## arsenic-doped 2H-WSe2 (P63/mmc) at a doping level of 3.2×10²⁰ atoms/cm³ (1% Se-site substitution), bulk layered crystal, periodic array of neutral dopants, at the undoped r2SCAN+rVV10 lattice, no spin-orbit coupling
LAK on r2SCAN+rVV10 geometries results
remark: not checked against measurements
number of free holes per dopant: 1

## an isolated pair of neutral Si and Cd atoms, lowest electronic state found, head-on collision, by centre-of-mass energy
scalar-relativistic Hartree-Fock results
remark: not checked against measurements
distance of closest approach (at 1000 eV): 0.540 Å
distance of closest approach (at 3000 eV): 0.3669 Å

## reaction Pt(CH2CHCH2)2(g) + SiH2I2(g) → PtSi(s) + 2 CH3CHCH2(g) + I2(g)
RPBE//rev-vdW-DF2 results
remark: this method missed its lab check, putting depositions too far uphill
electronic reaction energy: -1.70 eV
reaction free energy with each gas at 1 bar (200 °C): -2.33 eV
reaction free energy with each gas at 1 bar (300 °C): -2.49 eV
reaction free energy with each gas at 1 bar (400 °C): -2.64 eV

## α-cristobalite SiO2(101) surface with 4.9 single silanol groups per nm², band of the torsion of OH bonded to Si (mixed with the rock of CH3 bonded to N; the highest in wavenumber of 3 such; one mode per cell) at the reacting site after the step O-H* + SiMe2(NMe2)2 → O-SiMe(NMe2)2* + CH4, 1.6 nm² cell
r2SCAN+rVV10 results
remark: the product may have lower forms
share of the named motion in the band: 50 %